Formula, Space group, Case, Functional, Result, measured
ZrV2S, Cmcm, -, PET-OMat-S (machine-learned potential), atomic volume 14.8 Å³/atom, -
As3Al5N7P, P3m1, -, PBEsol, atomic volume 13.9 Å³/atom, -
Zr4Au4AlGa3, P-43m, "+3% [001] uniaxial strain, lateral dimensions fixed", r2SCAN, median optical transition energy 2.581 eV; energy relative to the unstrained structure 9.859 meV atom⁻¹; σ_uniaxial (tensile > 0) 5.002 GPa, -
antifluorite Mg2Ge, Fm-3m, under biaxial strain of +1% in the (111) plane, HSE06, lattice parameter along the a axis 6.414 Å; calculated density 3.052 g/cc; average nearest-neighbour interatomic distance 2.755 Å; shortest Ge nearest-neighbour distance 2.755 Å; largest Ge–ligand distance in the first coordination shell 2.785 Å; relative change in the (111) interplanar spacing -0.423 %, "unstrained Mg2Ge (CaF2 type, Fm-3m): a = 6.36 Å (X-ray powder diffraction); unstrained Mg2Ge (antifluorite, Fm-3m): density 3.08 g/cm³"